Computed values

r2SCAN meta-GGA gives vacancy-mediated Y diffusion in Mo3Al in Pm-3n, no. 223 (on Mo's site, paired with a vacancy of Mo) a net Bader charge of the Y atom in the transition state of 1.19 e, a magnetic moment of Y at the transition state of 0 μB, a relaxation volume ΔV_rel at the transition state of 9.7 Å³, a minimum Y-Mo distance at the transition state of 2.57 Å and a minimum Y-Al distance at the transition state of 2.82 Å.
r2SCAN meta-GGA predicts that interstitially incorporated Y in amorphous TiSi (relaxed from the largest voids, mean over sites) (remark: a learned potential made the glass) has a Bader charge of Y at the saddle point of the lowest-barrier hop of 1.37 e, an atoms-in-molecules (AIM) volume of Y at the saddle of the easiest diffusion jump of 15.2 Å³, a local moment on the Y atom at the top of the lowest migration barrier of 0 μB and a shortest interatomic distance to Y at the saddle point of the minimum-barrier jump of 2.66 Å.
r²SCAN+rVV10 gives one Y atom on suspended single-layer 1T-HfSe2 with a closest-spaced pair of V_Se, one per face (where it lands) a q_Bader(Y) of 1.26 e, a shortest yttrium–selenium distance of 2.70 Å and a shortest yttrium–hafnium distance of 3.09 Å.
r2SCAN meta-GGA gives vacancy-mediated Y diffusion in ruthenium aluminide in Pm-3m, no. 221 (on Ru's site, paired with a vacancy of Ru) a Q_Bader(Y), lowest-energy state of 1.37 e, an Y magnetic moment in the lowest-energy configuration of 0 μB, a ΔV_rel (ground state) of 14.3 Å³, a shortest Y-Al distance in the lowest-energy state of 2.81 Å and a shortest Y-Ru distance in the lowest-energy state of 2.89 Å.